DFT results

According to PBE, Cu2LiNaSe2 in P4mm, tetragonal has a formation energy per atom of -0.62 eV per atom.
According to SevenNet-0 (machine-learned potential), the (110) surface of NiW in P4/mmm (9.4 Å film) has a specific surface energy of 2.94 J m⁻².
According to WC, O6RuSr2Zr in I4/m, tetragonal has a N(E) within ~0.4 eV of E_F of 0.296 states/eV per atom, a degree of spin polarisation around E_F of -69.79 % and a largest single-site spin moment (m_max) of 1.369 Bohr magnetons.
At the PBEsol level, a (001)-oriented surface of indium metal (In) in Cmce, orthorhombic (film thickness 7.6 Å) shows a mean nearest-neighbour distance of 3.047 Å, a z_max − z_min of the slab's atomic positions of 5.189 Å and a shortest interatomic distance of 3.019 Å.
According to r2SCAN, a (100)-oriented surface of AlGeNa in P4/nmm, tetragonal (film thickness 8.3 Å) has a specific surface energy of 0.65 J m⁻².
At the r2SCAN level, Al substituting for Si (next to 5 Si and 5 W) in TaW3Si8 in Fmmm (1 in 16) shows a N(E) within ~0.4 eV of E_F of 0.237 states/eV per atom.
According to HSE06, a (11-20)-oriented surface of CdHgSTe in R3m, rhombohedral (film thickness 8.7 Å) has a conduction band minimum below the vacuum level of 4.17 eV.
According to LDA, I_Se in 2H-chromium diselenide (+1% equibiaxial strain parallel to (0001), I doping level 25%) has a total spin magnetic moment of the cell of 1.031 Bohr magnetons and a largest single-site spin moment (m_max) of 0.943 Bohr magnetons.
At the r2SCAN level, S_N (next to 3 Ge) in ordered Ge2.5Si0.5N4 in I-4, tetragonal (S doping level: 12.5%) shows a theoretical widest band gap in the vicinity of the Fermi level of 1.128 eV and a theoretical E_gap (HOMO-LUMO) of 0.000 eV.
At the HSE06@PBE level, the (110) surface of rock-salt MgS in Fm-3m (20.1 Å film) shows a theoretical E_g (direct) of 2.809 eV.
At the PBEsol level, a (010)-oriented surface of ordered Hf0.5Ti0.5Si2 in Amm2, orthorhombic (film thickness 5.4 Å) shows a N(E) within ~0.2 eV of E_F of 0.822 states/eV per atom.
According to PBE, Pb2TiSnO6 in Fm-3m has an electron band mass of 0.30 m0.